Simulation summary

With r2SCANh, we obtain for ordered BeSn0.875Ge0.125As2 [I-4] a volumetric mass density of 5.18 g/cm3 and an energy above the convex hull of competing phases of 5 meV/atom.

With r2SCAN+rVV10, we obtain for Gd3MgN [Pm-3m] a volumetric mass density of 7.15 g/cm3, an energy above the convex hull of competing phases of 14 meV/atom, a crystal binding energy relative to isolated atoms of 4.66 eV/atom and a N(EF) of 0.71 per eV per atom.

With r2SCAN+rVV10, we obtain for stannite Cu2ZnGeSe4 [I-42m] a volumetric mass density of 5.62 g/cm3, an energy above the convex hull of competing phases of 9 meV/atom and a crystal binding energy relative to isolated atoms of 3.52 eV/atom. Measurements on it find a density of 5.52 g/cm³ (stannite, X-ray).

With r2SCAN+rVV10, we obtain for wurtzite MgTe a volumetric mass density of 3.77 g/cm3, an energy above the convex hull of competing phases of -493 meV/atom and a crystal binding energy relative to isolated atoms of 3.19 eV/atom. When MgTe (P63mc) is measured, the density is 3.86 g/cm³ (hexagonal). When MgTe (phase not stated) is measured, the cohesive energy is 571 kJ/mol, or 2.96 eV per atom (heats of formation).

Calculations on Li1 N2 Ni1 Sr2 [Pmmm] with r²SCAN yield a volumetric mass density of 4.27 g/cm3 and an energy above the convex hull of competing phases of -3 meV/atom.

Calculations on Co3Ru [Fm-3m] with r²SCAN yield a volumetric mass density of 9.57 g/cm3, an energy above the convex hull of competing phases of 89 meV/atom, a crystal binding energy relative to isolated atoms of 5.03 eV/atom and a N(EF) of 0.82 per eV per atom.

Calculations on Nb1 Sn1 Ti2 [Cmcm] with r²SCAN yield a volumetric mass density of 7.09 g/cm3, an energy above the convex hull of competing phases of -52 meV/atom, a crystal binding energy relative to isolated atoms of 5.10 eV/atom and a N(EF) of 0.88 per eV per atom.

Calculations on Sr-åkermanite (Sr2MgSi2O7) [P-421m] with r²SCAN yield a volumetric mass density of 3.68 g/cm3, an energy above the convex hull of competing phases of -18 meV/atom and a crystal binding energy relative to isolated atoms of 6.12 eV/atom.

Calculations on Bi2 Mg1 Mn1 O6 [P21/c] with r²SCAN yield a volumetric mass density of 8.47 g/cm3, an energy above the convex hull of competing phases of 16 meV/atom and a crystal binding energy relative to isolated atoms of 4.51 eV/atom.

Calculations on Ag2 Au1 Cs1 Te2 [C2/m] with r2SCAN+rVV10 yield a volumetric mass density of 7.47 g/cm3, an energy above the convex hull of competing phases of 34 meV/atom and a crystal binding energy relative to isolated atoms of 3.08 eV/atom.

Calculations on Cu1 K2 Te4 V1 [Fddd] with r²SCAN yield a volumetric mass density of 4.31 g/cm3, an energy above the convex hull of competing phases of 4 meV/atom and a crystal binding energy relative to isolated atoms of 3.14 eV/atom.

Calculations on Ag7 Ba8 F8 Pb1 Te8 [I-4m2] with r2SCAN+rVV10 yield a volumetric mass density of 6.62 g/cm3, an energy above the convex hull of competing phases of 71 meV/atom, a crystal binding energy relative to isolated atoms of 4.32 eV/atom and a N(EF) of 0.31 per eV per atom.

With r²SCAN, we obtain for C16 Lu7 Nb8 Ti1 [P-1] a volumetric mass density of 9.32 g/cm3, an energy above the convex hull of competing phases of 11 meV/atom, a crystal binding energy relative to isolated atoms of 7.20 eV/atom and a N(EF) of 0.16 per eV per atom.

With r²SCAN, we obtain for pyrite-type CdO2 a volumetric mass density of 6.39 g/cm3, an energy above the convex hull of competing phases of 177 meV/atom and a crystal binding energy relative to isolated atoms of 2.92 eV/atom.

With r2SCAN+rVV10, we obtain for Dy1 Na1 S2 [R-3m] a volumetric mass density of 4.67 g/cm3 and an energy above the convex hull of competing phases of -142 meV/atom.

Calculations on Mg1 Pd1 Zn2 [I4/mmm] with r²SCAN yield a volumetric mass density of 7.35 g/cm3, an energy above the convex hull of competing phases of 19 meV/atom, a crystal binding energy relative to isolated atoms of 2.62 eV/atom and a N(EF) of 0.20 per eV per atom.

Calculations on C16 Ta9 Zr7 [P-1] with r²SCAN yield a volumetric mass density of 10.76 g/cm3, a crystal binding energy relative to isolated atoms of 8.16 eV/atom and a N(EF) of 0.27 per eV per atom.

With r²SCAN, we obtain for Ag2MgGeS4 [Pc] a volumetric mass density of 4.08 g/cm3, an energy above the convex hull of competing phases of 0 meV/atom and a crystal binding energy relative to isolated atoms of 3.55 eV/atom.

With r²SCAN, we obtain for Cr4Ni15Ga [P4/mmm] a volumetric mass density of 8.75 g/cm3, an energy above the convex hull of competing phases of 17 meV/atom, a crystal binding energy relative to isolated atoms of 4.37 eV/atom and a N(EF) of 1.01 per eV per atom.

Calculations on Ag2 Mg1 O4 [I41/amd] with r2SCAN+U+rVV10 yield a volumetric mass density of 5.49 g/cm3 and an energy above the convex hull of competing phases of 139 meV/atom.

With GGA-PBEsol, we obtain for N3 Sc2 Ti2 [C2/m] a volumetric mass density of 4.65 g/cm3, an energy above the convex hull of competing phases of 88 meV/atom and a N(EF) of 0.63 per eV per atom.

Calculations on Gd6Ni12Si4H [Im-3m] with r²SCAN yield a volumetric mass density of 8.70 g/cm3, a crystal binding energy relative to isolated atoms of 5.00 eV/atom and a N(EF) of 0.586 per eV per atom.

Calculations on C4 N4 Te1 [P212121] with r2SCAN+rVV10 yield a volumetric mass density of 2.71 g/cm3, an energy above the convex hull of competing phases of 544 meV/atom and a crystal binding energy relative to isolated atoms of 5.31 eV/atom.

With r²SCAN, we obtain for LiLuW2O8 [P2/c] a volumetric mass density of 7.89 g/cm3, an energy above the convex hull of competing phases of -25 meV/atom and a crystal binding energy relative to isolated atoms of 6.45 eV/atom.

With r²SCAN, we obtain for PrPdSn [P-62m] a volumetric mass density of 8.64 g/cm3, an energy above the convex hull of competing phases of -43 meV/atom and a N(EF) of 0.31 per eV per atom.

Calculations on Ga1 Ni6 Si1 [P4/mmm] with r²SCAN yield a volumetric mass density of 8.70 g/cm3, an energy above the convex hull of competing phases of -1 meV/atom, a crystal binding energy relative to isolated atoms of 4.79 eV/atom and a N(EF) of 0.63 per eV per atom.

Calculations on H48 Mn8 Na7 Pd1 Sr8 [P1] with r²SCAN yield a volumetric mass density of 2.97 g/cm3, an energy above the convex hull of competing phases of 24 meV/atom and a crystal binding energy relative to isolated atoms of 2.61 eV/atom.

With r2SCAN+rVV10, we obtain for Y2NICl2 [C2/m] a volumetric mass density of 3.95 g/cm3, an energy above the convex hull of competing phases of 41 meV/atom and a crystal binding energy relative to isolated atoms of 5.16 eV/atom.

Calculations on Ba2 Cl1 Cu1 O2 [R-3m] with r2SCAN+rVV10 yield a volumetric mass density of 4.56 g/cm3, an energy above the convex hull of competing phases of -11 meV/atom and a crystal binding energy relative to isolated atoms of 4.98 eV/atom.

With r²SCAN, we obtain for Ba24 Bi15 Nb1 O64 [R3m] a volumetric mass density of 6.51 g/cm3, an energy above the convex hull of competing phases of 95 meV/atom and a crystal binding energy relative to isolated atoms of 4.60 eV/atom.

Calculations on Mn3 S6 W1 [R3] with r²SCAN yield a volumetric mass density of 4.79 g/cm3, an energy above the convex hull of competing phases of 167 meV/atom and a crystal binding energy relative to isolated atoms of 4.33 eV/atom.

Calculations on C16 Nb8 Ta7 Tl1 [P-1] with r²SCAN yield a volumetric mass density of 10.94 g/cm3, an energy above the convex hull of competing phases of 218 meV/atom, a crystal binding energy relative to isolated atoms of 7.64 eV/atom and a N(EF) of 0.30 per eV per atom.